α-In$_2$Se$_3$-type monolayer In$_2$SSe$_2$ (Se-In-S-In-Se, bottom to top), relaxed from a polar start, tetrahedral metal below and octahedral metal above by r²SCAN+rVV10 (remark: not checked against measurements) => In-S distance (In with 4 neighbors) 2.39 Å, In-Se distance (In with 4 neighbors) 2.63 Å, In-Se distance (In with 6 neighbors) 2.66 Å, In-S distance (In with 6 neighbors) 2.80 Å